Computed values

Within LDA, a 2D sheet of W₃S₄Se₂ (space group Cm) (number of layers: 4) (remark: doubtful) is found to have a calculated smallest direct gap of 1.008 eV.